First-principles data

compound & space group & case & theory & remark & result \\
\hline
amorphous In-Ga oxide (In:Ga = 3:1) & - & O atom (bonded to 3 Ga; 3.70 Å from the defect) at interstitial H (charge -1; as a hydroxyl; nearest metals In at 2.6 Å, Ga at 2.6 Å, In at 2.8 Å, In at 2.8 Å and In at 3.1 Å) & HSE06 on r2SCAN geometries & such values missed their lab check; a learned potential made the glass; it may ionize in a larger cell; metals trap two of the electrons, and in HSE06 such forms are almost never as stable as charge +1; includes a lasting rearrangement of the glass & electric quadrupole coupling constant C_Q of the O-17 nucleus 5.04 MHz \\
alpha-quartz silicon dioxide & No. 154 & H$_{\mathrm{i}}$–B$_{\mathrm{Si}}$ pair, charge +1, spin 1/2, about C1 symmetry, nucleus: Si with 4 O at 1.60 to 1.65 Å, 3.39 Å from the atom with the most spin & HSE06 & HSE06, which gave the structure, may spread the hole too far; the isotropic part lacks core polarization & eigenvalue of A(²⁹Si) closest to zero 9.56 MHz; ²⁹Si A-tensor principal component of second-largest magnitude 10.7 MHz; largest-magnitude principal value of the ²⁹Si hyperfine tensor 11.3 MHz \\
2H-stacked WSe$_2$ (P63/mmc) in which nitrogen substitutes for 1.56% of the selenium atoms (impurity density 5.0×10²⁰ cm⁻³) & - & periodically doped bulk layered solid, neutral dopants, cell held at the pristine r2SCAN+rVV10 size and shape, no spin-orbit interaction & TASK on r2SCAN+rVV10 geometries & not checked against measurements; its carriers are neither clearly free nor bound & shift due to doping of the lowest-lying minority-spin state of the split conduction band minimum (CBM) 0.037 eV; spectral weight carried by the lowest level split from the bottom of the conduction band, for minority spin 74 %; doping-induced shift of the second-lowest level of the split conduction band edge (minority spin) 0.147 eV; spectral weight of the second-lowest minority-spin level derived from the conduction-band edge 20 % \\
gas-phase reaction Si(OMe)4 + H2S → Si(OMe)3(SH) + MeOH & - & - & PBE0-D3(BJ) & - & size of the imaginary frequency along the reaction coordinate at the transition state 137 cm-1; interatomic distance between sulfur and hydrogen in the transition state, for the bond that breaks 1.866 Å; interatomic distance between silicon and oxygen in the transition state, for the bond that breaks 1.796 Å; transition-state O-H bond length (bond being formed) 1.038 Å; transition-state Si-S bond length (bond being formed) 2.621 Å \\
SiCl$_2$ on the Si-terminated PtSi(011) surface (axes b < a < c) & - & - & detailed balance with unit sticking on rev-vdW-DF2 & this method missed its lab check on binding energies & log10 of the rate constant for desorption in s⁻¹ at 200 °C -4.5; log10 of the rate constant for desorption in s⁻¹ at 300 °C -0.8; log10 of the rate constant for desorption in s⁻¹ at 400 °C 1.8 \\
Si(001)-(2×1):H & - & reaction GeH3SiH3(g) + H* → SiH3* + GeH4(g) (exchange with a surface group; the two bonds swap partners) at a surface Ge atom next to Ge, cell area 2.36 nm² & r2SCAN+rVV10 & - & ΔE$_{ZPE}$ for the forward barrier from the adsorbed state -0.07 eV; ΔE$_{ZPE}$ of the TS, referenced to infinitely separated reactants -0.04 eV; zero-point energy correction to the adsorption energy before reaction 0.03 eV; ZPE correction to the reaction energy from separated reactants to separated products -0.01 eV \\
Ir(111), with a quarter layer of O in fcc hollows (2×2), after adsorbing 11.8 Cl per nm² & - & removal of one surface atom as IrCl3(g), 1.02 nm² supercell & RPBE//r2SCAN+rVV10 & not checked against measurements; a rebuilt layer, which a real surface needn't reach; an upper bound; r2SCAN+rVV10's magnetism here may be an artefact & energy of removal at the most favourable site found, using surface ligands where any are needed 1.72 eV \\
amorphous Al$_2$O$_3$ surface with an OH density of 7.2 nm⁻² & - & reaction [C5H7O2]* + MoOF4 → F* + [C5H7O2]MoOF3* at a full inhibitor layer of acetylacetone (enol) (bound by Hacac + OH* → C5H7O2* + H2O; 3.6 per nm²), less one molecule per cell,, surface cell area 1.11 nm² & r2SCAN+rVV10 & not checked against measurements; one patch of a glass that a learned potential made; the slab has a lower form & apparent activation energy relative to the separated reactants 0.38 eV; barrier height measured from the adsorbed state 1.66 eV; adsorbed-product state energy with respect to the isolated reactants -0.24 eV \\
SrCu$_2$Ga & No. 166 & r2SCAN-optimized geometry & r2SCAN + spin-orbit coupling + Boltzmann transport with a constant relaxation time & the same calculation in r2SCAN missed its lab check on Hall coefficients for a constant mean free path; the mean Hall coefficient's sign depends on the scattering that is assumed; so anisotropic that a polycrystal's value can lie far from the mean & ordinary Hall coefficient R$_0$ at 295 K in a weak field parallel to a (negative for electron-like carriers) 0.033 ×10⁻¹⁰ m³/C; low-field ordinary Hall coeff. (295 K, B ∥ c, n-type negative) 1.41 ×10⁻¹⁰ m³/C; ordinary R$_H$ at 295 K (low-field limit, directional average, negative if electron-like) 0.493 ×10⁻¹⁰ m³/C \\
hydrogenated amorphous silicon carbon nitride (SiCN:H) with 39 at.% H (model composition Si$_{36}$N$_{22}$C$_{28}$H$_{54}$) & - & reaction Si-H + HCl → Si-Cl + H2 of one molecule with one Si-H bond, for a single site chosen for its low-energy transition state, bond length 1.49 Å, the Si under attack bound to 1 H, 1 N and 2 C and the departing H to 1 Si & rev-vdW-DF2 on r2SCAN+rVV10 geometries & the same calculation in r2SCAN+rVV10 missed its lab check on reaction energies; the glass is a bond-switching model & reaction energy ΔE (from the isolated molecule and bare glass, byproduct released as gas, negative if favorable) -1.11 eV \\
first intermediate in the aqueous cleavage of the Si-N bond of Si(NHSiH3)2(NH2)-NHSiH3 (a cluster model of silicon nitride) by HF with H3O⁺ & - & 3 further explicit waters, etchant at 1 mol/L, its parts already together, associative path; at this point: adduct & B3LYP-D4/C-PCM & - & interatomic distance r(Si-N) for the bond to the departing group 1.734 Å; length of the new Si-F bond 1.762 Å; angle of the new bond relative to the bond to the leaving group 91 degrees \\
Be-doped InP (F-43m, 3.1×10²⁰ cm⁻³, 1.56% of In sites substituted) & - & ordered doping with neutral centers, lattice parameters constrained to undoped r2SCAN+rVV10 values, excluding spin-orbit coupling & r²SCAN & not checked against measurements & zone-folding-corrected Fermi velocity ratio v$_F$(doped)/v$_F$(undoped band) 0.98; unfolded spectral weight at the Fermi level 98 %; proportion of the band's wavefunction weight on Be sites at E = E$_F$ 0.2 %; percentage contribution of the replaced atom to the undoped band at the Fermi level 0.4 % \\
silicon & No. 227 & B interstitial at the 90° Shockley partial dislocation, Burgers vector 1/6⟨112⟩, line along ⟨110⟩, glide plane (111), core structure: glide set, with the single-period reconstruction, one defect per 15.4 Å of line & r²SCAN & - & d$_{NN}$(B) at the dislocation core, q = 0 1.93 Å; Löwdin charge on B at the dislocation core in charge state 0 -0.50 e; Hirshfeld-projected atomic moment of boron at the dislocation core for defect charge 0 0.01 μ_B; lowest-energy site to core center distance (q = 0) 0.7 Å; percentage excess in Voronoi volume, in the pristine core, at its preferred site in charge state 0 -0.4 % \\
the aqueous cleavage of the Si-As bond of SiH2(OH)-AsH2 (a cluster model of arsenic-doped silicon) by water & - & 3 further explicit waters, in pure water, direct path with no adduct & r2SCAN-D4/SMD//B3LYP-D4 & this method missed its lab check; the change with temperature is unreliable & base-10 logarithm of the per-bond Eyring rate (s⁻¹) in neat water at 80 °C 1.1; base-10 logarithm of the per-bond Eyring rate (s⁻¹) in neat water at 160 °C 2.0 \\
interstitial Ti in amorphous Ta$_{50}$N$_{32}$O$_{18}$ & - & inserted into the largest voids, then relaxed, average over sites & PBEsol on r2SCAN geometries & not checked against measurements; a learned potential made the glass; the glass settled further at some sites & solution energy relative to bulk Ti -1.70 eV \\
dissociation step *Rh(CH$_2$CHCH$_2$)$_2$(CH$_2$CHCH) → *Rh(CH$_2$CHCH$_2$)$_2$ + *CH$_2$CHCH on the (110) facet of RhAl terminated by both Al and Rh & - & - & r2SCAN+rVV10//rev-vdW-DF2 & the same calculation in rev-vdW-DF2 missed its lab check & E$_{TS}$ − E$_{IS}$, with the adsorbed reactant as initial state 0.36 eV \\